B at the Σ3 (111)[1-10] symmetric tilt grain boundary in fcc Ir, one solute atom per 0.77 nm² / DFT (PBEsol) (remark: the same calculation in r2SCAN missed its lab check) / segregation energy at the most stable site, relative to an interstitial site in bulk Ir (negative = favorable segregation) 0.01 eV
B at the Ir(111)/TiN(111) coincidence interface with Ti-terminated TiN, one solute atom per 1.02 nm², with TiN strained 0.8% and 0.8% to fit a 16:13 surface-cell match at 13.9° rotation / DFT (r2SCAN) (remark: not checked against measurements; an idealized interface, with no sites tried inside the TiN) / segregation energy at the most stable site, relative to an interstitial site in bulk Ir (negative = favorable segregation) -0.84 eV
B at the coherent interface of Ir(111) with Ru(0001), substituting for Ir 1.9 Å from the interface plane, one solute atom per 0.77 nm², matched at 1:1 surface cells, rotated by 0°, Ru strained by 0.5% and 0.5% / DFT (r2SCAN) (remark: not checked against measurements; an idealized interface, with no sites tried inside the Ru; the solute relaxes over 1 Å off that site) / solute trapping energy relative to an interstitial site in bulk Ir, negative if trapped 0.97 eV
H at the Ir/TaN coincidence phase boundary, (111) plane of Ir against the N-terminated (0001) plane of WC-type TaN, one solute atom per 1.02 nm², with TaN strained 2.7% and 2.7% to fit a 16:13 surface-cell match at 13.9° rotation / DFT (r2SCAN) (remark: not checked against measurements; an idealized interface, with no sites tried inside the TaN) / segregation energy at the most stable site, relative to an interstitial site in bulk Ir (negative = favorable segregation) -1.24 eV
nitrogen at the coincidence interface joining Ir(111) to a graphene bilayer, solute coverage of one atom per 0.83 nm², surface unit cells matched 13:16, relative rotation 13.9°, -0.5% and -0.5% strain on graphene / r²SCAN+rVV10 (remark: not checked against measurements; an idealized interface, with no sites tried inside the graphene) / segregation energy at the most stable site, relative to an interstitial site in bulk Ir (negative = favorable segregation) -3.04 eV